DFT results

1. Bi7SbTe12 (#6): r2SCAN+D3(BJ) formation energy per atom -0.20 eV atom⁻¹
2. CuRh2Te4 (#227): r2SCAN formation energy per atom -0.41 eV atom⁻¹
3. NbCu2 (#71): PBEsol formation energy per atom 0.10 eV atom⁻¹
4. Cd2Zn2Hg2S3Se3 (#1), P1-type order, 75% pairs of dissimilar atoms: MACE-MPA-0 (machine-learned potential) formation energy per atom -0.51 eV atom⁻¹
5. NpPSe (#129): r2SCAN formation energy per atom -1.40 eV atom⁻¹
6. VSn2S4Se2 (#164): rev-vdW-DF2 formation energy per atom -0.52 eV atom⁻¹
7. strontium thioaluminate (#97): PET-MAD-S 1.6 (machine-learned potential) formation energy per atom -1.70 eV atom⁻¹
8. Ga5N3As2 (#160): PBEsol formation energy per atom -0.17 eV atom⁻¹
9. GaSb2Se (#12), initial structure: P-1: PBEsol formation energy per atom -0.16 eV atom⁻¹
10. K2AcBiTe4 (#10): PET-MAD-S 1.6 (machine-learned potential) formation energy per atom -1.19 eV atom⁻¹
11. MgLaNi2Sb2 (#164): PBEsol formation energy per atom -0.67 eV atom⁻¹
12. Be2Zn3S5 (#160): PBEsol formation energy per atom -0.88 eV atom⁻¹